Simulation summary

- aqueous [Pb(C2H7O7P2)(H2O)4]⁺, distorted pentagonal pyramidal, singlet, ligand bound by 2 phosphoryl O, protonated at alcohol O and phosphoryl O ×3; ligand, in any protonation state: 1-hydroxyethane-1,1-diphosphonate: ωB97M-V/SMD//B3LYP-D4 with no outer waters energy of the highest occupied molecular orbital -10.331 eV, lowest unoccupied molecular orbital (LUMO) energy (state may be diffuse) 0.576 eV, continuum solvation free energy ΔG_solv -356.9 kJ/mol, dipole moment relative to the centre of mass 11.84 D
- aqueous [Co(C2O4)(OH)(H2O)3], octahedral, singlet, ligand bound by 2 carboxyl O; ligand, in any protonation state: oxalate: ωB97M-V/SMD//B3LYP-D4 with no outer waters energy of the highest occupied molecular orbital -10.141 eV, lowest unoccupied molecular orbital (LUMO) energy (state may be diffuse) 0.011 eV, continuum solvation free energy ΔG_solv -219.8 kJ/mol, dipole moment μ 18.19 D